Simulation summary

When the gas-phase reaction CCl2 → CCl + Cl is calculated with a collision-limit estimate on ωB97M(2)//PBE0-D3(BJ) (remark: not checked against measurements), the log10 of the upper-bound first-order rate constant (s⁻¹) in the high-pressure limit at 200 °C is -19.2, the log10 of the upper-bound first-order rate constant (s⁻¹) in the high-pressure limit at 300 °C is -13.0 and the log10 of the upper-bound first-order rate constant (s⁻¹) in the high-pressure limit at 400 °C is -8.7.
When the gas-phase reaction P(iPr)3 → P(iPr)2 + iPr is calculated with a collision-limit estimate on CCSD(T)//PBE0-D3(BJ) (remark: not checked against measurements), the log10 of the upper-bound first-order rate constant (s⁻¹) in the high-pressure limit at 200 °C is -9.7, the log10 of the upper-bound first-order rate constant (s⁻¹) in the high-pressure limit at 300 °C is -4.4 and the log10 of the upper-bound first-order rate constant (s⁻¹) in the high-pressure limit at 400 °C is -0.8.